Compound & Symmetry & System & Method & Remark & Result \\
\hline
MnPd$_{4}$ & P-1, triclinic & - & DFT (r2SCAN) & - & electronic density of states near the Fermi level (within about 0.4 eV) 0.974 states/eV per atom; largest local magnetic moment (spin contribution) 4.187 μ_B \\
CrGeO$_{4}$ & P-42$_{1}$m, tetragonal & lattice fixed to that of MoGeO$_{4}$ & vdW-DF-cx & - & electronic density of states near the Fermi level (within about 0.4 eV) 0.235 states/eV per atom; spin polarization around the Fermi energy 99.49 %; largest local magnetic moment (spin contribution) 2.095 μ_B \\
NbMn$_{8}$Ru$_{3}$ & P3m1, trigonal & - & hybrid DFT (HSE06) & - & electronic density of states near the Fermi level (within about 0.4 eV) 0.731 states/eV per atom \\
Ti5Co6Cu & Immm & -3% uniaxial strain along [001] & DFT-PBEsol & - & electronic density of states near the Fermi level (within about 0.4 eV) 0.853 states/eV per atom; energy relative to the unstrained structure 3.825 meV per atom; applied uniaxial stress (σ > 0 for tension) -3.730 GPa \\
Zr3IrCo2 & P-3m1 & on the lattice of Ti3IrCo2 & DFT (r2SCAN) & - & electronic density of states near the Fermi level (within about 0.4 eV) 0.550 states/eV per atom; spin polarization around the Fermi energy 31.27 %; largest local magnetic moment (spin contribution) 1.317 μ_B \\
ZrV$_{3}$S$_{5}$Te$_{3}$ & P3m1, trigonal & lattice fixed to that of ZrMo$_{3}$S$_{5}$Te$_{3}$ & rev-vdW-DF2 & - & electronic density of states near the Fermi level (within about 0.4 eV) 0.681 states/eV per atom; spin polarization around the Fermi energy -14.75 %; largest local magnetic moment (spin contribution) 0.692 μ_B \\
Yb$_{3}$Ag$_{2}$HgGe$_{3}$ & Imm2, orthorhombic & - & HSE12s & - & electronic density of states near the Fermi level (within about 0.4 eV) 0.457 states/eV per atom \\
ordered Mg$_{0.75}$Cd$_{0.25}$IrRhAl & P-43m, cubic & - & SOGGA & doubtful & electronic density of states near the Fermi level (within about 0.4 eV) 0.362 states/eV per atom \\